* MgHg2Hf3Ti3Ag3 (Cmm2): MACE-MPA-0 (machine-learned potential) Hill-averaged shear modulus GH 35.14 GPa, Hill-averaged Young's modulus 92.53 GPa, highest phonon frequency at q = 0 for the cell used in the calculation 221.3 cm⁻¹, enthalpy of mixing ΔH_mix from the P4mm end members MgHfTiAg and HgHfTiAg -25.12 meV/atom, ν (Hill average) 0.317, longitudinal acoustic velocity (polycrystalline average) 3.602 km s⁻¹
* BiAs3S6 (P21/m): PET-OMAD-S+D3(BJ) (machine-learned potential) Hill-averaged shear modulus GH 20.17 GPa, Hill-averaged Young's modulus 52.72 GPa, ν (Hill average) 0.307
* ordered BaSe₀.₂₅Te₀.₇₅ (#65): PBEsol+D3(BJ) Hill-averaged shear modulus GH 20.51 GPa, Hill-averaged Young's modulus 52.01 GPa, ν (Hill average) 0.268, longitudinal acoustic velocity (polycrystalline average) 3.453 km s⁻¹, transverse wave speed cT in a polycrystalline solid 1.944 km s⁻¹, Debye temperature ΘD from the average sound velocity 190.4 K
* ZrTa₂Fe₃ (#123): SevenNet-l3i5 (machine-learned potential) Hill-averaged shear modulus GH 28.05 GPa, Hill-averaged Young's modulus 79.96 GPa, second-order elastic constant C11 242.9 GPa, second-order elastic constant C12 154.6 GPa, second-order elastic constant C13 139.9 GPa, second-order elastic constant C33 245.0 GPa
* KLiRhF₆ (#149): PBEsol Hill-averaged shear modulus GH 12.40 GPa, Hill-averaged Young's modulus 32.47 GPa, second-order elastic constant C11 47.14 GPa, second-order elastic constant C12 22.09 GPa, second-order elastic constant C13 19.27 GPa, second-order elastic constant C33 40.73 GPa
* HfZrNbN₂ (#160): PET-OMAD-S (machine-learned potential) Hill-averaged shear modulus GH 101.3 GPa, Hill-averaged Young's modulus 262.3 GPa, second-order elastic constant C11 366.6 GPa, second-order elastic constant C12 114.8 GPa, second-order elastic constant C13 148.6 GPa, second-order elastic constant C33 356.7 GPa
* Ba₃SrSn₂O₈ (#38): rigid-ion Morse (force field) Hill-averaged shear modulus GH 49.86 GPa, Hill-averaged Young's modulus 128.6 GPa, highest phonon frequency at q = 0 for the cell used in the calculation 818.2 cm⁻¹, enthalpy of mixing ΔH_mix from the I4/mmm end members Ba₂SnO₄ and Sr₂SnO₄ 5.792 meV/atom, ν (Hill average) 0.289, longitudinal acoustic velocity (polycrystalline average) 5.130 km s⁻¹
* Ba5SrZrO8 (Immm): SevenNet-l3i5 (machine-learned potential) Hill-averaged shear modulus GH 40.66 GPa, Hill-averaged Young's modulus 102.7 GPa, highest phonon frequency at q = 0 for the cell used in the calculation 525.3 cm⁻¹, enthalpy of mixing ΔH_mix from the Fm3̄m end members Sr₆ZrO₈ and Ba₆ZrO₈ 14.45 meV/atom, ν (Hill average) 0.263, longitudinal acoustic velocity (polycrystalline average) 4.916 km s⁻¹
* Si₄As₃NO₂ (#1): SevenNet-0 (machine-learned potential) Hill-averaged shear modulus GH 17.91 GPa, Hill-averaged Young's modulus 46.77 GPa, highest phonon frequency at q = 0 for the cell used in the calculation 717.1 cm⁻¹, ν (Hill average) 0.306, longitudinal acoustic velocity (polycrystalline average) 4.286 km s⁻¹, transverse wave speed cT in a polycrystalline solid 2.267 km s⁻¹
* ordered ZrSe₀.₅S₁.₅ (#6): rVV10 Hill-averaged shear modulus GH 23.40 GPa, Hill-averaged Young's modulus 58.10 GPa, ν (Hill average) 0.241
* AuCuIn2Te4 (I-4): optB88-vdW Hill-averaged shear modulus GH 14.76 GPa, Hill-averaged Young's modulus 39.72 GPa, second-order elastic constant C11 54.97 GPa, second-order elastic constant C12 36.97 GPa, second-order elastic constant C13 36.78 GPa
* ordered GaTe₀.₅Se₀.₅ (#10): PET-MAD-S 1.6+D3(BJ) (machine-learned potential) Hill-averaged shear modulus GH 17.55 GPa, Hill-averaged Young's modulus 43.75 GPa, highest phonon frequency at q = 0 for the cell used in the calculation 302.2 cm⁻¹, ν (Hill average) 0.246
* MgZnAl (#189): PET-OMAD-S (machine-learned potential) Hill-averaged shear modulus GH 26.59 GPa, Hill-averaged Young's modulus 69.71 GPa, second-order elastic constant C11 95.43 GPa, second-order elastic constant C12 45.17 GPa, second-order elastic constant C13 45.73 GPa, second-order elastic constant C33 88.70 GPa
* Hf2ScRh2In3 (Ama2): PET-OMat-S (machine-learned potential) Hill-averaged shear modulus GH 51.81 GPa, Hill-averaged Young's modulus 134.1 GPa, highest phonon frequency at q = 0 for the cell used in the calculation 234.2 cm⁻¹, enthalpy of mixing ΔH_mix from the P6̄2m end members Hf₃Rh₂In₃ and Sc₃Rh₂In₃ -9.387 meV/atom, ν (Hill average) 0.294, longitudinal acoustic velocity (polycrystalline average) 4.234 km s⁻¹
* Zr₄Si₄Te₂SeS (#107): r2SCAN Hill-averaged shear modulus GH 52.24 GPa, Hill-averaged Young's modulus 120.8 GPa, enthalpy of mixing ΔH_mix from the P4mm end members Zr₂Si₂TeSe and Zr₂Si₂TeS 2.821 meV/atom, ν (Hill average) 0.156, longitudinal acoustic velocity (polycrystalline average) 4.742 km s⁻¹, transverse wave speed cT in a polycrystalline solid 3.027 km s⁻¹
* Mg₅Sc₃ (#139): MACE-MPA-0 (machine-learned potential) Hill-averaged shear modulus GH 26.02 GPa, Hill-averaged Young's modulus 66.09 GPa, second-order elastic constant C11 95.44 GPa, second-order elastic constant C12 9.05 GPa, second-order elastic constant C13 41.38 GPa, second-order elastic constant C33 57.03 GPa
* HgAl₂Te₂Se₂ (#1): r2SCAN Hill-averaged shear modulus GH 18.82 GPa, Hill-averaged Young's modulus 47.59 GPa, ν (Hill average) 0.264, longitudinal acoustic velocity (polycrystalline average) 3.314 km s⁻¹, transverse wave speed cT in a polycrystalline solid 1.876 km s⁻¹, Debye temperature ΘD from the average sound velocity 200.7 K
* Co2Al3 (R-3m): EAM (force field) (remark: doubtful: it relaxed to a cell whose proportions differ from the given one's by over 8%) Hill-averaged shear modulus GH 43.46 GPa, Hill-averaged Young's modulus 112.6 GPa, second-order elastic constant C11 155.1 GPa, second-order elastic constant C12 63.33 GPa, second-order elastic constant C13 55.21 GPa, second-order elastic constant C33 170.8 GPa
* PbSnSSe (#160): PBEsol Hill-averaged shear modulus GH 32.17 GPa, Hill-averaged Young's modulus 81.32 GPa, second-order elastic constant C11 98.01 GPa, second-order elastic constant C12 29.43 GPa, second-order elastic constant C13 44.78 GPa, second-order elastic constant C33 82.91 GPa
* Zr₅TaRu₈Ga₂ (#10): PET-MAD-S 1.6 (machine-learned potential) Hill-averaged shear modulus GH 93.50 GPa, Hill-averaged Young's modulus 238.4 GPa, highest phonon frequency at q = 0 for the cell used in the calculation 268.4 cm⁻¹, ν (Hill average) 0.275, longitudinal acoustic velocity (polycrystalline average) 5.440 km s⁻¹, transverse wave speed cT in a polycrystalline solid 3.032 km s⁻¹
* Ca₂GdYLi₄Pb₄ (#12): PET-OMat-S (machine-learned potential) Hill-averaged shear modulus GH 26.80 GPa, Hill-averaged Young's modulus 64.47 GPa, highest phonon frequency at q = 0 for the cell used in the calculation 367.7 cm⁻¹, enthalpy of mixing ΔH_mix from the P3̄m1 end members CaYLi₂Pb₂ and CaGdLi₂Pb₂ 0.174 meV/atom, ν (Hill average) 0.203, longitudinal acoustic velocity (polycrystalline average) 3.354 km s⁻¹
* NaLi₂Rh₃S₆ (#148): HSE06 Hill-averaged shear modulus GH 40.00 GPa, Hill-averaged Young's modulus 102.2 GPa, enthalpy of mixing ΔH_mix from the P3̄m1 end members LiRhS₂ and NaRhS₂ 14.92 meV/atom, ν (Hill average) 0.277, longitudinal acoustic velocity (polycrystalline average) 5.349 km s⁻¹, transverse wave speed cT in a polycrystalline solid 2.969 km s⁻¹
* ZnHg3Ge2Te8 (C2): PET-OMAD-S (machine-learned potential) Hill-averaged shear modulus GH 16.10 GPa, Hill-averaged Young's modulus 41.27 GPa, highest phonon frequency at q = 0 for the cell used in the calculation 224.9 cm⁻¹, enthalpy of mixing ΔH_mix from the I4̄ end members Hg₂GeTe₄ and Zn₂GeTe₄ 7.642 meV/atom, ν (Hill average) 0.282, longitudinal acoustic velocity (polycrystalline average) 2.749 km s⁻¹
* MoPt₃Pd₃ (#176): PET-OMAD-S (machine-learned potential) Hill-averaged shear modulus GH 75.25 GPa, Hill-averaged Young's modulus 204.9 GPa, second-order elastic constant C11 356.1 GPa, second-order elastic constant C12 201.2 GPa, second-order elastic constant C13 175.0 GPa, second-order elastic constant C33 403.0 GPa